At the LDA level, tetragonal ordered PbS0.5Se0.25Te0.25 in I-4m2 (at 1.5 GPa) shows a calculated band gap of 0.0 eV. At the HSE06 level, rhombohedral ordered Sn0.4Ge0.2Si0.4 in R-3m (remark: doubtful) shows a calculated band gap of 0.3 eV. At the HSE06 level, open-framework Si (Si24) (-0.5% biaxial strain in the (010) plane) shows a calculated band gap of 1.0 eV. Measurements on unstrained Si (orthorhombic o-Si24 (CAS zeolite type), Cmcm) find a band gap of 1.3 eV (quasidirect, approximate). According to HSE06, Ca6SnO8 in Fm-3m (at 4.5 GPa) has a calculated band gap of 5.1 eV.